Computed values

MACE-MPA-0 (machine-learned potential) predicts that Co1 Ir2 Ru1 [C2/m] (biaxially strained by +0.8% in the (001) plane) has an energy difference ΔE with respect to the unstrained lattice of 3.282 meV atom⁻¹ and an average in-plane stress (tensile positive) of 4.757 GPa.